Task: estimate the r2SCAN+rVV10 result for the band of the O-H stretch of weakly hydrogen-bonded OH bonded to Si (one mode per cell) at the reacting site after the step Hf-O-H* + SiMe3(NMe2) → Hf-O-SiMe3* + HNMe2 (earlier: HfCl4 binds at O-H and loses Cl as HCl, then H2O replaces the grafted group's Cl with OH, releasing HCl (three times)) on Q³ α-cristobalite SiO2(101) surface (4.9 SiOH nm⁻²) (1.6 nm² cell) (remark: such values missed their lab check in r2SCAN+rVV10; the product may have lower forms).
Answer: harmonic frequency 3756 1/cm and harmonic frequency ω of the deuterated analog (D for H) 2735 1/cm